{"formula": "tetragonal ScCaSb₂", "sg": "I4/mmm", "case": "+3.6% biaxial strain in the (001) plane, other dimensions held", "xc": "DFT (r2SCAN)", "mean density of states in a window of roughly ±0.2 eV centred on EF [states/eV per atom]": 0.665, "total energy per atom referenced to zero strain [meV atom⁻¹]": 20.43, "average in-plane normal stress (+ tensile, − compressive) [GPa]": 2.861}
{"formula": "PbVO3", "sg": "P4/mmm", "xc": "DFT (PBEsol)", "θD from elastic constants [K]": 483.8}
{"formula": "monoclinic Sn₃Cd₂ZnV", "sg": "C2/m", "xc": "DFT (r2SCAN)", "remark": "not the ground state; doubtful", "mean atomic volume [A^3/atom]": 23.0}
{"formula": "orthorhombic In₂PtCe", "sg": "Cmcm", "xc": "optPBE-vdW", "remark": "doubtful: it includes the strain energy of another functional's geometry", "E_form [eV/atom]": -0.63}
{"formula": "tetragonal ScAsS₄", "sg": "I4̄", "xc": "HISS+SOC", "calculated bandgap [eV]": 2.84}
{"formula": "rhombohedral Ga₃InN₂As₂", "sg": "R3m", "case": "at 12 GPa", "xc": "DFT (PBEsol)", "mean atomic volume [A^3/atom]": 14.9}
{"formula": "orthorhombic SnO (stannous oxide)", "sg": "Pmn2₁", "case": "-1.5% biaxial strain in the (100) plane", "xc": "r2SCAN+rVV10", "harmonic mean of the directional hole effective masses [m₀]": 0.756, "total energy per atom referenced to zero strain [meV atom⁻¹]": 1.743, "average in-plane normal stress (+ tensile, − compressive) [GPa]": -0.656}
{"formula": "tetragonal CdSrRb₂Sb₂", "sg": "P4̄m2", "xc": "vdW-DF3-opt2", "E_form [eV/atom]": -0.65}